Calculated properties

compound & space group & system & method & result \\
\hline
KBe2(BO3)F2 & R32 & gap: HSE06 & the Bethe-Salpeter equation (on r2SCAN's bands) & Eb^BSE (lowest singlet exciton) 1.423 eV; E(S1) − E(T1) 753.4 meV \\
Cs2ZrF6 & P63mc & gap: HSE06 & the Bethe-Salpeter equation (on r2SCAN's bands) & Eb^BSE (lowest singlet exciton) 3.641 eV; splitting between the lowest singlet and the lowest bright exciton 299 meV; first bright exciton's total oscillator strength 0.13 per nm³; oscillator strength f of the lowest-energy bright exciton, maximized over light polarization 0.2 per nm³; E(S1) − E(T1) 299.4 meV \\
MgGe(BO3)2 & R-3 & gap: HSE06 & the Bethe-Salpeter equation (on r2SCAN's bands) & Eb^BSE (lowest singlet exciton) 0.972 eV; splitting between the lowest singlet and the lowest bright exciton 0.000 meV; first bright exciton's total oscillator strength 1.42 per nm³; oscillator strength f of the lowest-energy bright exciton, maximized over light polarization 2.1 per nm³; E(S1) − E(T1) 285.6 meV \\
Cs4SnCl6 & R-3c & - & the Bethe-Salpeter equation (on r2SCAN's bands) & Eb^BSE (lowest singlet exciton) 1.184 eV; splitting between the lowest singlet and the lowest bright exciton 0.000 meV; energy difference ΔE between the first non-dark singlet state and the lowest singlet state 0.000 meV; first bright exciton's total oscillator strength 0.92 per nm³; oscillator strength f of the lowest-energy bright exciton, maximized over light polarization 2.8 per nm³; E(S1) − E(T1) 965.0 meV \\
TiBAsO6 & P2 & - & the Bethe-Salpeter equation (on r2SCAN's bands) & Eb^BSE (lowest singlet exciton) 2.007 eV; splitting between the lowest singlet and the lowest bright exciton 685 meV; energy difference ΔE between the first non-dark singlet state and the lowest singlet state 0.000 meV; first bright exciton's total oscillator strength 0.27 per nm³; oscillator strength f of the lowest-energy bright exciton, maximized over light polarization 0.8 per nm³; E(S1) − E(T1) 437.4 meV \\
Li3VO4 & P63mc & gap: G0W0 & the Bethe-Salpeter equation (on r2SCAN's bands) & Eb^BSE (lowest singlet exciton) 2.865 eV; splitting between the lowest singlet and the lowest bright exciton 308 meV; first bright exciton's total oscillator strength 0.58 per nm³; oscillator strength f of the lowest-energy bright exciton, maximized over light polarization 0.9 per nm³; E(S1) − E(T1) 381.8 meV \\
LiYSiSe4 & P21 & - & the Bethe-Salpeter equation (on r2SCAN's bands) & Eb^BSE (lowest singlet exciton) 0.400 eV; energy difference ΔE between the first non-dark singlet state and the lowest singlet state 70 meV; E(S1) − E(T1) 27.9 meV \\
ThGe2O6 & P-31m & gap: HSE06 & the Bethe-Salpeter equation (on r2SCAN's bands) & Eb^BSE (lowest singlet exciton) 0.956 eV; splitting between the lowest singlet and the lowest bright exciton 294 meV; first bright exciton's total oscillator strength 0.17 per nm³; oscillator strength f of the lowest-energy bright exciton, maximized over light polarization 0.3 per nm³; E(S1) − E(T1) 18.4 meV \\
LaSeI & R-3m & - & the Bethe-Salpeter equation (on r2SCAN's bands) & Eb^BSE (lowest singlet exciton) 0.582 eV; splitting between the lowest singlet and the lowest bright exciton 94 meV; energy difference ΔE between the first non-dark singlet state and the lowest singlet state 62 meV; first bright exciton's total oscillator strength 1.74 per nm³; oscillator strength f of the lowest-energy bright exciton, maximized over light polarization 2.6 per nm³; E(S1) − E(T1) 54.0 meV \\
Sr3TeS2 & P-3m1 & gap: G0W0 & the Bethe-Salpeter equation (on r2SCAN's bands) & Eb^BSE (lowest singlet exciton) 0.283 eV \\
MgSO4 & I41/amd & - & the Bethe-Salpeter equation (on r2SCAN's bands) & Eb^BSE (lowest singlet exciton) 1.056 eV \\
ZnHfTeO6 & P321 & - & the Bethe-Salpeter equation (on r2SCAN's bands) & Eb^BSE (lowest singlet exciton) 0.598 eV; splitting between the lowest singlet and the lowest bright exciton 126 meV; energy difference ΔE between the first non-dark singlet state and the lowest singlet state 0.000 meV; first bright exciton's total oscillator strength 0.32 per nm³; oscillator strength f of the lowest-energy bright exciton, maximized over light polarization 1.0 per nm³; E(S1) − E(T1) 168.8 meV \\
Cs3SbS3 & P213 & - & the Bethe-Salpeter equation (on r2SCAN's bands) & Eb^BSE (lowest singlet exciton) 1.280 eV; splitting between the lowest singlet and the lowest bright exciton 47 meV; energy difference ΔE between the first non-dark singlet state and the lowest singlet state 47 meV; first bright exciton's total oscillator strength 0.33 per nm³; oscillator strength f of the lowest-energy bright exciton, maximized over light polarization 0.3 per nm³; E(S1) − E(T1) 320.6 meV \\
CdS2O7 & P21 & - & the Bethe-Salpeter equation (on r2SCAN's bands) & Eb^BSE (lowest singlet exciton) 1.262 eV; splitting between the lowest singlet and the lowest bright exciton 493 meV; energy difference ΔE between the first non-dark singlet state and the lowest singlet state 65 meV; first bright exciton's total oscillator strength 0.25 per nm³; oscillator strength f of the lowest-energy bright exciton, maximized over light polarization 0.8 per nm³; E(S1) − E(T1) 193.0 meV \\
K2NiCl6 & Fm-3m & gap: HSE06 & the Bethe-Salpeter equation (on r2SCAN's bands) & Eb^BSE (lowest singlet exciton) 0.597 eV; energy difference ΔE between the first non-dark singlet state and the lowest singlet state 535 meV; E(S1) − E(T1) 294.4 meV \\
LiCaN & Pnma & - & the Bethe-Salpeter equation (on r2SCAN's bands) & Eb^BSE (lowest singlet exciton) 0.167 eV; energy difference ΔE between the first non-dark singlet state and the lowest singlet state 167 meV; E(S1) − E(T1) 9.2 meV \\
LiBF4 & Cmcm & - & the Bethe-Salpeter equation (on r2SCAN's bands) & Eb^BSE (lowest singlet exciton) 2.268 eV; E(S1) − E(T1) 269.9 meV \\
elpasolite K2LiAlF6 & - & - & the Bethe-Salpeter equation (on r2SCAN's bands) & Eb^BSE (lowest singlet exciton) 1.772 eV; splitting between the lowest singlet and the lowest bright exciton 425 meV; first bright exciton's total oscillator strength 16.99 per nm³; oscillator strength f of the lowest-energy bright exciton, maximized over light polarization 17.0 per nm³; E(S1) − E(T1) 285.8 meV \\
Tl2ThF6 & P-62m & - & the Bethe-Salpeter equation (on r2SCAN's bands) & Eb^BSE (lowest singlet exciton) 0.786 eV; splitting between the lowest singlet and the lowest bright exciton 0.000 meV; first bright exciton's total oscillator strength 2.88 per nm³; oscillator strength f of the lowest-energy bright exciton, maximized over light polarization 8.7 per nm³; E(S1) − E(T1) 643.5 meV \\
Li2BaF4 & P2 & gap: HSE06 & the Bethe-Salpeter equation (on r2SCAN's bands) & Eb^BSE (lowest singlet exciton) 1.212 eV; splitting between the lowest singlet and the lowest bright exciton 594 meV; first bright exciton's total oscillator strength 0.28 per nm³; oscillator strength f of the lowest-energy bright exciton, maximized over light polarization 0.8 per nm³; E(S1) − E(T1) 35.9 meV \\
LuO(SH) & P4/nmm & gap: HSE06 & the Bethe-Salpeter equation (on r2SCAN's bands) & Eb^BSE (lowest singlet exciton) 0.338 eV; energy difference ΔE between the first non-dark singlet state and the lowest singlet state 189 meV \\
NaLi3(SO4)2 & P2 & - & the Bethe-Salpeter equation (on r2SCAN's bands) & Eb^BSE (lowest singlet exciton) 1.546 eV; energy difference ΔE between the first non-dark singlet state and the lowest singlet state 168 meV; E(S1) − E(T1) 272.0 meV \\
CsCdBr3 & Pnma & - & the Bethe-Salpeter equation (on r2SCAN's bands) & Eb^BSE (lowest singlet exciton) 0.579 eV \\
LiSi2N3 & Cmc21 & - & the Bethe-Salpeter equation (on r2SCAN's bands) & Eb^BSE (lowest singlet exciton) 0.730 eV; splitting between the lowest singlet and the lowest bright exciton 41 meV; energy difference ΔE between the first non-dark singlet state and the lowest singlet state 41 meV; first bright exciton's total oscillator strength 0.19 per nm³; oscillator strength f of the lowest-energy bright exciton, maximized over light polarization 0.6 per nm³; E(S1) − E(T1) 205.6 meV \\
BaB2O4 & P21/c & - & the Bethe-Salpeter equation (on r2SCAN's bands) & Eb^BSE (lowest singlet exciton) 1.484 eV; energy difference ΔE between the first non-dark singlet state and the lowest singlet state 328 meV; E(S1) − E(T1) 159.7 meV \\
Cs2PdCl4 & P4/mmm & - & the Bethe-Salpeter equation (on r2SCAN's bands) & Eb^BSE (lowest singlet exciton) 2.946 eV; splitting between the lowest singlet and the lowest bright exciton 2006 meV; first bright exciton's total oscillator strength 0.32 per nm³; oscillator strength f of the lowest-energy bright exciton, maximized over light polarization 0.5 per nm³; E(S1) − E(T1) 576.2 meV \\
Na(ClO4)He4 & F-43m & - & the Bethe-Salpeter equation (on r2SCAN's bands) & Eb^BSE (lowest singlet exciton) 4.027 eV; splitting between the lowest singlet and the lowest bright exciton 1130 meV; first bright exciton's total oscillator strength 2.30 per nm³; oscillator strength f of the lowest-energy bright exciton, maximized over light polarization 2.3 per nm³; E(S1) − E(T1) 763.8 meV \\
Ba2SrCl6 & Immm & gap: G0W0 & the Bethe-Salpeter equation (on r2SCAN's bands) & Eb^BSE (lowest singlet exciton) 0.995 eV; splitting between the lowest singlet and the lowest bright exciton 195 meV; first bright exciton's total oscillator strength 0.34 per nm³; oscillator strength f of the lowest-energy bright exciton, maximized over light polarization 1.0 per nm³; E(S1) − E(T1) 104.4 meV \\
barite-type BaBeF4 & - & gap: G0W0 & the Bethe-Salpeter equation (on r2SCAN's bands) & Eb^BSE (lowest singlet exciton) 1.600 eV; splitting between the lowest singlet and the lowest bright exciton 48 meV; energy difference ΔE between the first non-dark singlet state and the lowest singlet state 48 meV; first bright exciton's total oscillator strength 0.16 per nm³; oscillator strength f of the lowest-energy bright exciton, maximized over light polarization 0.5 per nm³; E(S1) − E(T1) 153.2 meV \\
Cs3Sb2I6Cl3 & P-3m1 & - & the Bethe-Salpeter equation (on r2SCAN's bands) & Eb^BSE (lowest singlet exciton) 0.180 eV; splitting between the lowest singlet and the lowest bright exciton 0.000 meV; energy difference ΔE between the first non-dark singlet state and the lowest singlet state 0.000 meV; first bright exciton's total oscillator strength 0.14 per nm³; oscillator strength f of the lowest-energy bright exciton, maximized over light polarization 0.4 per nm³; E(S1) − E(T1) 132.8 meV \\
Na6TaNbSe8 & F-43m & - & the Bethe-Salpeter equation (on r2SCAN's bands) & Eb^BSE (lowest singlet exciton) 2.428 eV; splitting between the lowest singlet and the lowest bright exciton 254 meV; energy difference ΔE between the first non-dark singlet state and the lowest singlet state 254 meV; first bright exciton's total oscillator strength 0.15 per nm³; oscillator strength f of the lowest-energy bright exciton, maximized over light polarization 0.1 per nm³; E(S1) − E(T1) 269.8 meV \\
CaThF6 & P-6 & - & the Bethe-Salpeter equation (on r2SCAN's bands) & Eb^BSE (lowest singlet exciton) 2.756 eV; splitting between the lowest singlet and the lowest bright exciton 96 meV; first bright exciton's total oscillator strength 0.50 per nm³; oscillator strength f of the lowest-energy bright exciton, maximized over light polarization 1.5 per nm³; E(S1) − E(T1) 123.7 meV \\